Computed values

amorphous-phase GeS<sub>2</sub>, one triplet O2 molecule, at the migration bottleneck of one glass model, centred 2.51 Å from the nearest atom before gas insertion, tightest contact 3.06 Å from guest O to host S by r2SCAN on r2SCAN+rVV10 geometries (remark: not checked against measurements; a learned potential made the glass; the search can miss sites where the gas takes an electron or reacts) → bottleneck energy of the easiest permeation path through the glass, relative to the permeant in vacuum 0.51 eV, overall diffusion barrier along the optimal minimum-energy path (MEP) through the glass, referenced to the lowest-energy site 0.48 eV